First-principles data

Formula  Space group  Method  Root-mean-square displacement of Te along one axis at 298 K by r2SCAN [Å]
orthorhombic Pd₂NiTe₂  Ibam  r²SCAN, harmonic  0.0918